Simulation summary

Compound & Case & Functional & Remark & Result \\
\hline
amorphous indium zinc oxide with an atomic In:Zn ratio of 5:1 & O atom (bonded to 4 In; 2.98 Å from the defect) at interstitial H (charge -1; as a hydroxyl; nearest metals In at 2.6 Å, In at 2.6 Å, In at 2.7 Å, Zn at 2.9 Å and In at 2.9 Å) & LAK on r2SCAN geometries & such values missed their lab check; a learned potential made the glass; it may ionize in a larger cell; metals trap two of the electrons, and in HSE06 such forms are almost never as stable as charge +1; includes a lasting rearrangement of the glass & ¹⁷O quadrupole coupling constant (C_Q) -1.73 MHz \\
amorphous gallium zinc oxide with an atomic Ga:Zn ratio of 1:1 & O atom (bonded to 2 Ga and 2 Zn; to 1 Ga and 2 Zn without the defect; 3.19 Å from the defect) at an O vacancy with one H 2.5 Å away (charge -1; as H on metal; the missing O was bonded to 1 Ga and 2 Zn; the metals nearest to the vacant site are Ga at 1.6 Å, Zn at 1.7 Å, Zn at 2.2 Å, Ga at 2.9 Å and Ga at 3.3 Å) & r2SCAN & such values missed their lab check; a learned potential made the glass; metals trap two of the electrons & ¹⁷O quadrupole coupling constant (C_Q) -3.03 MHz; asymmetry parameter η of the electric field gradient tensor 0.72 \\
amorphous gallium zinc oxide with an atomic Ga:Zn ratio of 5:1 & O atom (bonded to 2 Ga and 1 Zn; 2.87 Å from the defect) at an O vacancy holding one H (charge -1; as H on metal; the missing O was bonded to 3 Ga; nearest metals Ga at 1.6 Å, Ga at 1.7 Å, Ga at 2.2 Å, Ga at 3.2 Å and Ga at 3.3 Å) & r2SCAN & such values missed their lab check; a learned potential made the glass; metals trap two of the electrons & ¹⁷O quadrupole coupling constant (C_Q) 5.82 MHz; asymmetry parameter η of the electric field gradient tensor 0.45 \\
a-InGaZnO (In:Ga:Zn = 3:2:1) & O atom (bonded to 4 In; 2.83 Å from the defect) at an O vacancy holding one H (charge +1; as H on metal; the missing O was bonded to 3 In; nearest metals In at 2.0 Å, In at 2.5 Å, In at 3.2 Å, In at 3.3 Å and Ga at 3.5 Å) & LAK on r2SCAN geometries & such values missed their lab check; a learned potential made the glass & ¹⁷O quadrupole coupling constant (C_Q) -2.45 MHz \\
amorphous In-Ga-Zn oxide (In:Ga:Zn = 2:1:2) & O atom (bonded to 1 Ga and 3 Zn; 3.19 Å from the defect) at an O vacancy holding one H (charge -1; as H on metal; the missing O was bonded to 1 Ga and 3 Zn; nearest metals Zn at 1.7 Å, Ga at 2.1 Å, Zn at 2.5 Å, Zn at 2.8 Å and In at 2.8 Å) & HSE06 on r2SCAN geometries & such values missed their lab check; a learned potential made the glass; it may ionize in a larger cell; metals trap two of the electrons, and in HSE06 such forms are almost never as stable as charge +1 & ¹⁷O quadrupole coupling constant (C_Q) 4.29 MHz \\
a-InGaZnO (In:Ga:Zn = 2:3:1) & O atom (bonded to 1 In and 2 Ga at 1.84 to 2.19 Å), quenched sample no. 6, free of defects & HSE06 on r2SCAN geometries & such values missed their lab check; a learned potential made the glass & ¹⁷O quadrupole coupling constant (C_Q) 5.16 MHz \\
amorphous indium zinc oxide with an atomic In:Zn ratio of 2:1 & O atom (bonded to 3 In and 1 Zn at 2.11 to 2.22 Å), quenched sample no. 7, free of defects & r2SCAN & such values missed their lab check; a learned potential made the glass & ¹⁷O quadrupole coupling constant (C_Q) 2.85 MHz; asymmetry parameter η of the electric field gradient tensor 0.74 \\
amorphous InGaZnO4 of low density (4.75 g/cm³) & O atom (bonded to 2 In and 1 Zn; 3.38 Å from the defect) at an O vacancy with one H 4.1 Å away (charge +1; as H on metal; the missing O was bonded to 2 Ga and 1 Zn; the metals nearest to the vacant site are Zn at 2.0 Å, Ga at 2.5 Å, Ga at 3.3 Å, In at 3.6 Å and In at 3.7 Å) & r2SCAN & such values missed their lab check; a learned potential made the glass; includes a lasting rearrangement of the glass & ¹⁷O quadrupole coupling constant (C_Q) 5.17 MHz; asymmetry parameter η of the electric field gradient tensor 0.46 \\
amorphous gallium zinc oxide with an atomic Ga:Zn ratio of 1:5 & O atom (bonded to 1 Ga and 3 Zn at 1.90 to 2.13 Å), quenched sample no. 7, free of defects & HSE06 on r2SCAN geometries & such values missed their lab check; a learned potential made the glass & ¹⁷O quadrupole coupling constant (C_Q) -3.94 MHz \\
amorphous indium gallium oxide with an atomic In:Ga ratio of 2:1 & O atom (bonded to 1 In and 2 Ga; to 2 In and 2 Ga without the defect; 2.00 Å from the defect) at interstitial H (charge +1; as a hydroxyl; nearest metals In at 2.5 Å, Ga at 2.6 Å, In at 2.6 Å, Ga at 2.8 Å and In at 2.8 Å) & r2SCAN & such values missed their lab check; a learned potential made the glass & ¹⁷O quadrupole coupling constant (C_Q) 3.37 MHz; asymmetry parameter η of the electric field gradient tensor 0.58 \\
amorphous indium zinc oxide with an atomic In:Zn ratio of 1:2 & O atom (bonded to 3 In and 2 Zn at 2.02 to 2.42 Å), quenched sample no. 4, free of defects & r2SCAN & such values missed their lab check; a learned potential made the glass & ¹⁷O quadrupole coupling constant (C_Q) -2.46 MHz; asymmetry parameter η of the electric field gradient tensor 0.38 \\
amorphous indium gallium oxide with an atomic In:Ga ratio of 1:5 & O atom (bonded to 2 Ga; to 3 Ga without the defect; 1.68 Å from the defect) at an O vacancy with two H 4.2 and 7.2 Å away (charge +2; as one H on metal and a hydroxyl; the missing O was bonded to 3 Ga; the metals nearest to the vacant site are Ga at 1.9 Å, Ga at 2.2 Å, Ga at 2.3 Å, Ga at 3.0 Å and Ga at 3.0 Å) & LAK on r2SCAN geometries & such values missed their lab check; a learned potential made the glass & ¹⁷O quadrupole coupling constant (C_Q) 5.54 MHz \\
amorphous gallium zinc oxide with an atomic Ga:Zn ratio of 2:1 & O atom (bonded to 1 Ga and 2 Zn; to 1 Ga and 3 Zn without the defect; 2.90 Å from the defect) at an O vacancy holding two H (charge 0; as two H on metals; the missing O was bonded to 2 Ga and 1 Zn; nearest metals Ga at 1.7 Å, Zn at 1.8 Å, Ga at 2.1 Å, Ga at 3.0 Å and Ga at 3.3 Å) & LAK on r2SCAN geometries & such values missed their lab check; a learned potential made the glass & ¹⁷O quadrupole coupling constant (C_Q) 4.01 MHz \\
a-InGaZnO (In:Ga:Zn = 1:4:1) & O atom (bonded to 1 In and 2 Ga; to 1 In, 2 Ga and 1 Zn without the defect; 3.44 Å from the defect) at interstitial H (charge +1; as a hydroxyl; nearest metals Ga at 2.2 Å, Zn at 2.4 Å, Ga at 2.7 Å, In at 2.8 Å and In at 2.9 Å) & LAK on r2SCAN geometries & such values missed their lab check; a learned potential made the glass & ¹⁷O quadrupole coupling constant (C_Q) 5.04 MHz \\
a-InGaZnO (In:Ga:Zn = 1:3:6) & O atom (bonded to 1 In, 1 Ga and 2 Zn; 2.40 Å from the defect) at interstitial H (charge -1; as a hydroxyl; nearest metals Zn at 2.4 Å, In at 2.6 Å, Ga at 2.6 Å, Ga at 2.6 Å and Zn at 2.7 Å) & HSE06 on r2SCAN geometries & such values missed their lab check; a learned potential made the glass; metals trap two of the electrons, and in HSE06 such forms are almost never as stable as charge +1 & ¹⁷O quadrupole coupling constant (C_Q) 2.47 MHz \\
amorphous gallium zinc oxide with an atomic Ga:Zn ratio of 1:2 & O atom (bonded to 1 Ga and 3 Zn; 3.79 Å from the defect) at an O vacancy (charge 0; the missing O was bonded to 1 Ga and 3 Zn; nearest metals Zn at 1.4 Å, Zn at 1.8 Å, Zn at 1.8 Å, Ga at 3.2 Å and Zn at 3.2 Å) & r2SCAN & such values missed their lab check; a learned potential made the glass; includes a lasting rearrangement of the glass & ¹⁷O quadrupole coupling constant (C_Q) 3.40 MHz; asymmetry parameter η of the electric field gradient tensor 0.57 \\
amorphous indium gallium oxide with an atomic In:Ga ratio of 3:1 & O atom (bonded to 4 In at 2.06 to 2.23 Å), quenched sample no. 8, free of defects & r2SCAN & such values missed their lab check; a learned potential made the glass & ¹⁷O quadrupole coupling constant (C_Q) 2.49 MHz; asymmetry parameter η of the electric field gradient tensor 0.36 \\
a-InGaZnO (In:Ga:Zn = 2:1:3) & O atom (bonded to 1 In and 3 Zn at 1.92 to 2.20 Å), quenched sample no. 4, free of defects & r2SCAN & such values missed their lab check; a learned potential made the glass & ¹⁷O quadrupole coupling constant (C_Q) 1.79 MHz; asymmetry parameter η of the electric field gradient tensor 0.28 \\
amorphous indium gallium oxide with an atomic In:Ga ratio of 1:2 & O atom (neighbours Ga at 1.85 Å (which has 4 O), In at 2.17 Å (6 O), Ga at 2.21 Å (5 O), In at 2.28 Å (6 O); 3.78 Å from the defect) at an O vacancy holding one H (charge +1; as H on metal; the missing O was bonded to 3 Ga; nearest metals Ga at 1.9 Å, Ga at 2.3 Å, Ga at 2.7 Å, Ga at 2.9 Å and Ga at 2.9 Å) & HSE06 on r2SCAN geometries & such values missed their lab check; a learned potential made the glass; the sign means little, as η is near 1 & ¹⁷O quadrupole coupling constant (C_Q) -2.27 MHz; asymmetry parameter η of the electric field gradient tensor 0.78 \\
a-InGaZnO (In:Ga:Zn = 10:1:1) & O atom (bonded to 4 In; 2.60 Å from the defect) at interstitial H (charge +1; as a hydroxyl; nearest metals Ga at 2.4 Å, In at 2.6 Å, In at 2.8 Å, In at 2.9 Å and Zn at 3.2 Å) & r2SCAN & such values missed their lab check; a learned potential made the glass; includes a lasting rearrangement of the glass & ¹⁷O quadrupole coupling constant (C_Q) -1.31 MHz; asymmetry parameter η of the electric field gradient tensor 0.80 \\
a-InGaZnO (In:Ga:Zn = 1:1:4) & O atom (neighbours Ga at 1.82 Å (which has 4 O), Zn at 1.98 Å (4 O), Zn at 1.99 Å (4 O); 2.93 Å from the defect) at an O vacancy with one H 3.8 Å away (charge -1; as H on metal; the missing O was bonded to 1 In, 1 Ga and 2 Zn; the metals nearest to the vacant site are Zn at 1.6 Å, In at 1.6 Å, Zn at 2.1 Å, Zn at 2.4 Å and Ga at 2.9 Å) & HSE06 on r2SCAN geometries & such values missed their lab check; a learned potential made the glass; it may ionize in a larger cell; metals trap two of the electrons, and in HSE06 such forms are almost never as stable as charge +1; the sign means little, as η is near 1 & ¹⁷O quadrupole coupling constant (C_Q) -3.62 MHz; asymmetry parameter η of the electric field gradient tensor 0.94 \\
amorphous indium gallium oxide with an atomic In:Ga ratio of 1:1 & O atom (bonded to 1 In and 2 Ga at 1.82 to 2.09 Å), quenched sample no. 6, free of defects & HSE06 on r2SCAN geometries & such values missed their lab check; a learned potential made the glass & ¹⁷O quadrupole coupling constant (C_Q) 5.35 MHz \\
In2O3 in the amorphous state & O atom (bonded to 3 In at 2.03 to 2.07 Å), quenched sample no. 6, free of defects & HSE06 on r2SCAN geometries & such values missed their lab check; a learned potential made the glass & ¹⁷O quadrupole coupling constant (C_Q) 5.74 MHz \\
Ga2O3 in the amorphous state & O atom (bonded to 2 Ga at 1.83 to 1.89 Å), quenched sample no. 5, free of defects & HSE06 on r2SCAN geometries & such values missed their lab check; a learned potential made the glass; the sign means little, as η is near 1 & ¹⁷O quadrupole coupling constant (C_Q) -5.02 MHz \\